In₃PtRh₂Zr₂Sc in Amm2, no. 38; LDA; theoretical density 9.88 g cm⁻³; signed distance to the hull of all other phases (positive above) 43 meV/atom; DOS(E_F) 0.69 per eV per atom
lanthanum phosphide in P6₃/mmc, no. 194; r²SCAN; theoretical density 4.97 g cm⁻³; E_coh 5.37 eV/atom [experimental value: LaP (Fm-3m): cohesive energy 1050 kJ/mol (heats of formation); LaP (cubic, Fm-3m): density 5.18 g/cm³]
V₈O₁₀CF₈ in P1̄, no. 2; r2SCAN+U; theoretical density 3.73 g cm⁻³; signed distance to the hull of all other phases (positive above) 34 meV/atom
TlCu2SbSe4 in P3121; r2SCAN+rVV10; theoretical density 6.25 g cm⁻³; signed distance to the hull of all other phases (positive above) 76 meV/atom; E_coh 3.24 eV/atom
BiInAuPt in P6̄m2, no. 187; r²SCAN; theoretical density 13.05 g cm⁻³; signed distance to the hull of all other phases (positive above) 47 meV/atom; E_coh 3.74 eV/atom; DOS(E_F) 0.40 per eV per atom
Al₃BeNi in Cmcm, no. 63; r²SCAN; theoretical density 3.66 g cm⁻³; signed distance to the hull of all other phases (positive above) 31 meV/atom; E_coh 4.16 eV/atom; DOS(E_F) 0.19 per eV per atom
NbHoO₃ in P2₁, no. 4; r2SCAN+U; theoretical density 8.15 g cm⁻³; signed distance to the hull of all other phases (positive above) -52 meV/atom
SnSr₂ in Pnma, no. 62; optB88-vdW; theoretical density 4.35 g cm⁻³; signed distance to the hull of all other phases (positive above) -61 meV/atom [experimental value: density 4.29 g/cm³ (NiSiTi type, X-ray diffraction)]
In₃Se₄ in C2/m, no. 12; r²SCAN; theoretical density 5.56 g cm⁻³; signed distance to the hull of all other phases (positive above) 70 meV/atom; E_coh 3.09 eV/atom
TiPt₂O₆ in C2/m, no. 12; r²SCAN; theoretical density 8.81 g cm⁻³; signed distance to the hull of all other phases (positive above) 36 meV/atom; E_coh 5.17 eV/atom
SnCs₅As₃ in Pnma, no. 62; r2SCAN+rVV10; theoretical density 4.59 g cm⁻³; E_coh 2.44 eV/atom
WMo3Re4 in Pm; r²SCAN; theoretical density 16.27 g cm⁻³; signed distance to the hull of all other phases (positive above) 77 meV/atom; E_coh 6.82 eV/atom; DOS(E_F) 0.76 per eV per atom
ordered Ge₀.₇₅Si₀.₂₅H in P3m1, no. 156; r2SCAN+rVV10; theoretical density 3.08 g cm⁻³; signed distance to the hull of all other phases (positive above) 98 meV/atom; E_coh 3.20 eV/atom
HgSb in Pbca, no. 61; r2SCAN+rVV10; theoretical density 9.14 g cm⁻³; E_coh 1.71 eV/atom; DOS(E_F) 0.051 per eV per atom
BaLiP in P6₃/mmc, no. 194; r2SCAN+rVV10; theoretical density 3.82 g cm⁻³; signed distance to the hull of all other phases (positive above) -41 meV/atom; E_coh 3.58 eV/atom
Al₃Tc₃Hf₂Sc₄ in P3̄m1, no. 164; r²SCAN; theoretical density 6.97 g cm⁻³; signed distance to the hull of all other phases (positive above) 18 meV/atom; E_coh 5.35 eV/atom; DOS(E_F) 0.67 per eV per atom
ZrLiSe₂ in I4₁/amd, no. 141; r²SCAN; theoretical density 5.34 g cm⁻³; signed distance to the hull of all other phases (positive above) 75 meV/atom; E_coh 4.58 eV/atom; DOS(E_F) 0.33 per eV per atom
Be₂VC₂ in P6₃/mmc, no. 194; r²SCAN; theoretical density 4.04 g cm⁻³; E_coh 5.81 eV/atom; DOS(E_F) 0.207 per eV per atom
inverse spinel nickel aluminate in Imma, no. 74; r2SCAN+U; theoretical density 4.51 g cm⁻³; signed distance to the hull of all other phases (positive above) 20 meV/atom [experimental value: NiAl2O4 (spinel, Fd-3m): density 4.45 g/cm³]
ZrY₃N₄ in Cmmm, no. 65; r²SCAN; theoretical density 6.21 g cm⁻³; signed distance to the hull of all other phases (positive above) 5 meV/atom; DOS(E_F) 0.15 per eV per atom
Cu₂BaO₄ in Cmmm, no. 65; r²SCAN; theoretical density 4.98 g cm⁻³; signed distance to the hull of all other phases (positive above) -69 meV/atom; E_coh 4.47 eV/atom
PtIr₂Ti₁₂Si in Fm3̄, no. 202; r²SCAN; theoretical density 7.82 g cm⁻³; signed distance to the hull of all other phases (positive above) 13 meV/atom; E_coh 5.65 eV/atom; DOS(E_F) 0.90 per eV per atom
AlTi₇ in P6̄m2, no. 187; r²SCAN; theoretical density 4.42 g cm⁻³; signed distance to the hull of all other phases (positive above) 42 meV/atom; E_coh 4.65 eV/atom; DOS(E_F) 0.79 per eV per atom
BiMg₃CaSb₂Te in R3̄m, no. 166; optB86b-vdW; theoretical density 4.74 g cm⁻³; signed distance to the hull of all other phases (positive above) 35 meV/atom